Calculated properties

Crystal  Space group  Case  Method  Cd–P nearest-neighbour bond length for charge 0 [angstrom]  Distance of the Cd atom from the lattice site, charge 0 [angstrom]  Cd–P nearest-neighbour bond length for charge -1 [angstrom]  Distance of the Cd atom from the lattice site, charge -1 [angstrom]
InAlP2  P-4m2  Cd on Al's site  DFT (r2SCAN)  2.53  0.03  2.55  0.01